When tetragonal BaPd2P2 (P4/mmm, tetragonal) is calculated with r²SCAN, the resistivity at 300 K is 18.1 μΩ cm. When tetragonal AuCu5Ga2 (I4/mmm, tetragonal) is calculated with GGA-PBEsol, the resistivity at 300 K is 6.9 μΩ cm. When orthorhombic TiPdAg2 (Pmmn, orthorhombic) is calculated with r²SCAN, the resistivity at 300 K is 31.8 μΩ cm. We ran r²SCAN on Sc2Ru3Ga (Cmmm) (on the lattice of Sc2Ru3Sn) and found that its resistivity at 300 K is 23.2 μΩ cm. When tetragonal WPt2Cu (P4/mmm, tetragonal) is calculated with r²SCAN, the resistivity at 300 K is 11.1 μΩ cm. We ran GGA-PBEsol on cubic Nb2VMo (Fm-3m, cubic) and found that its resistivity at 300 K is 11.1 μΩ cm. When hexagonal Sc3CoAl3Sn2 (P-62m, hexagonal) (fixed Sc3CoAl3Ge2 cell) is calculated with GGA-PBEsol, the resistivity at 300 K is 23.2 μΩ cm. When hexagonal ScZrPd4Ga2 (P-6m2, hexagonal) is calculated with GGA-PBEsol, the resistivity at 300 K is 31.8 μΩ cm. We ran r²SCAN on RhPdZnAl (P4mm) and found that its resistivity at 300 K is 6.9 μΩ cm. When orthorhombic NbNi2 (Immm, orthorhombic) is calculated with GGA-PBEsol, the resistivity at 300 K is 18.1 μΩ cm. We ran GGA-PBEsol on trigonal TaV3In2C2 (P3m1, trigonal) and found that its resistivity at 300 K is 25.9 μΩ cm. We ran r²SCAN on Si4C3Ge (P-43m) (remark: doubtful) and found that its resistivity at 300 K is 44.1 μΩ cm. We ran r²SCAN on monoclinic Mg2Pt (C2/c, monoclinic) and found that its resistivity at 300 K is 9.6 μΩ cm. We ran r²SCAN on monoclinic Ca2Ga3Zn (Cm, monoclinic) and found that its resistivity at 300 K is 28.9 μΩ cm. We ran GGA-PBEsol on tetragonal VMo2B2 (P4/mbm, tetragonal) and found that its resistivity at 300 K is 23.2 μΩ cm. When tetragonal NiAl2 (I4/mcm, tetragonal) is calculated with r²SCAN, the resistivity at 300 K is 8.0 μΩ cm.